Simulation summary

cubic MgPdSn [F-43m]
functional: LDA
remark: without LO-TO splitting
highest zone-center phonon frequency: 231 cm-1

2H-GaS, shear strain of +3.6% between the [1-100] and [0001] directions
functional: PET-MAD-S 1.6+D3(BJ) (machine-learned potential)
remark: without LO-TO splitting
highest zone-center phonon frequency: 366 cm-1
observed: unstrained GaS (β, P63/mmc): highest zone-centre phonon = 357.6 cm⁻¹ (298 K, A1g mode, Raman)

rhombohedral Br6Li2RbSb [R-3], (0001)-plane biaxial strain: +1.6%
functional: PET-MAD-S 1.6 (machine-learned potential)
remark: without LO-TO splitting
highest zone-center phonon frequency: 241 cm-1

CrVO4-type GaPO4 [Cmcm]
functional: r2SCAN+D3(BJ)
remark: without LO-TO splitting
highest zone-center phonon frequency: 1178 cm-1

monoclinic CsI2 [C2/m], shear strain of +6.75% between the [010] and [100] directions
functional: HSEsol
remark: without LO-TO splitting
highest zone-center phonon frequency: 171 cm-1

tetragonal LiNaSe [P4/nmm]
functional: PET-OMAD-S (machine-learned potential)
remark: without LO-TO splitting
highest zone-center phonon frequency: 400 cm-1

orthorhombic BaHgSe2 [Amm2]
functional: PET-MAD-S 1.6 (machine-learned potential)
remark: without LO-TO splitting
highest zone-center phonon frequency: 232 cm-1

tetragonal Ga2S2Te [I41md], (110)-plane biaxial strain: +1.5%
functional: r2SCAN
remark: without LO-TO splitting
highest zone-center phonon frequency: 377 cm-1

trigonal Cl6InTlZn [P312]
functional: PET-MAD-S 1.6 (machine-learned potential)
remark: without LO-TO splitting
highest zone-center phonon frequency: 280 cm-1

trigonal AuBiPb [P3m1], same cell size and shape as AuSnBi
functional: HSE06
remark: without LO-TO splitting
highest zone-center phonon frequency: 126 cm-1

rhombohedral Al2As2Ba [R-3m]
functional: PET-OMat-S (machine-learned potential)
remark: without LO-TO splitting
highest zone-center phonon frequency: 399 cm-1

tetragonal AlAuMg2Te4 [I-42m], at p = 1.5 GPa
functional: r2SCAN
remark: without LO-TO splitting
highest zone-center phonon frequency: 318 cm-1